First-principles data

Calculations on ScYAlN₃ (space group No. 156) with MACE-MPA-0 (machine-learned potential) yield a lowest zone-center optical phonon frequency (negative if imaginary) of 130.8 cm^-1.
Calculations on hexagonal close-packed lutecium (uniaxial [0001] strain of -2%) with PBE yield a lowest zone-center optical phonon frequency (negative if imaginary) of 76.88 cm^-1.